DFT results

| crystal | system | method | remark | energy required to remove 4 H as free atoms, with the charge staying at +2 [eV] |
|---|---|---|---|---|
| Si vacancy containing 4 H atoms close to the interface between Si₄O₅N₂ and the underlying Si(001) | distance from interface 1 into the Si: 1.0 Å | HISS | one site in one model; its rebonding leaves an atom further out short of a bond; not checked against measurements | 11.59 |